compound & space group & theory & cell volume per atom [Å^3/atom] \\
\hline
Al1 Ir1 Mo2 Ru4 & #166 & HSE06 hybrid DFT & 14.0 \\
ScPt6Cu & P4/mmm & r²SCAN+SOC & 15.1 \\